First-principles data

r2SCAN+rVV10 gives one Mo atom on suspended single-layer 1H-WS2 with two adjacent S2 double vacancies, each an empty column (saddle-point geometry for through-sheet diffusion) a sheet distortion energy (E_dist) of 3.83 eV.

r2SCAN+rVV10 predicts that one lithium atom on an unsupported 1H-WS2 monolayer with two neighbouring sulfur vacancies on the upper side (saddle-point geometry for through-sheet diffusion) has a sheet distortion energy (E_dist) of 4.67 eV.